the reaction HCOOH* → HCOO* + H* on Ir(211) precovered with 1.6 hfac per nm², 1.82 nm² cell, hfac: hexafluoroacetylacetonate by rev-vdW-DF2 (remark: this method missed its lab check on clean surfaces' barriers) -> activation energy from the adsorbed reactant 0.39 eV, E$_{a}$,rev (from separately adsorbed products) 1.24 eV
hfac (hexafluoroacetylacetonate) H-loss step Rh(hfac)(CO)$_{2}$* → Rh(CF$_{3}$C(O)CC(CF$_{3}$)O)(CO)$_{2}$* + H* on Rh(211) precovered with 5.6 CO per nm², 1.78 nm² cell, hfac: hexafluoroacetylacetonate by optB88-vdW//rev-vdW-DF2 (remark: the same calculation in rev-vdW-DF2 missed its lab check on clean surfaces' barriers) -> activation energy from the adsorbed reactant 1.10 eV, transition-state level on the energy profile, with the gas-phase reactant as zero -1.45 eV
the reaction HCOOH* → CHOH* + O* on Ru(10-15) precovered with 1.2 chd per nm², 1.69 nm² cell, chd: 1,3-cyclohexadiene by rev-vdW-DF2 (remark: this method missed its lab check on clean surfaces' barriers) -> activation energy from the adsorbed reactant 0.65 eV, E$_{a}$,rev (from separately adsorbed products) 1.53 eV